Computed values

H-adatom-decorated Cr_Mo in isolated 1L 2H-MoSe2 by dielectric-dependent range-separated hybrid r2SCAN (remark: the defect holds the carrier little better than the perfect sheet does; the same atoms are lower as another defect; such values missed their lab check) => charge-state transition level (−/2−) referenced to the VBM 2.58 eV, charge-state transition level (−/2−) under the CBM -0.14 eV, (-1/-2) charge transition level relative to the vacuum level -3.41 eV